| formula | functional | remark | n-type barrier height [eV] | p-type barrier height [eV] |
|---|---|---|---|---|
| tetragonal TiAl3 (112) on rhombohedral LiNbO3 (11-20) | r2SCAN+rVV10 with HSE06 band edges | this method failed a lab check: a barrier's change between two metals on one substrate | 0.731 | 4.30 |